wurtzite AlN (P63mc, hexagonal), titanium–zirconium defect pair (TiAl–ZrAl), charge 0, spin 1, about Cs symmetry, nucleus: Al with 4 N at 1.88 to 1.92 Å, 3.0 Å from the atom with the most spin / PBEsol on HSE06 geometries (remark: the ground state is unsure; the isotropic part lacks core polarization) / isotropic component of the aluminum-27 hyperfine interaction 8.74 MHz / axial part b of the aluminum-27 hyperfine interaction (A∥ = A_iso + 2b) 0.40 MHz
alpha-Al2O3 (R-3c), Ta on Al's site, charge -1, spin 3/2, about C3 symmetry, nucleus: Al with 6 O at 1.79 to 2.01 Å, 3.24 Å from the atom with the most spin, mean of 3 alike / r²SCAN on HSE06 geometries (remark: the isotropic part lacks core polarization) / isotropic component of the aluminum-27 hyperfine interaction 4.70 MHz / axial part b of the aluminum-27 hyperfine interaction (A∥ = A_iso + 2b) 0.45 MHz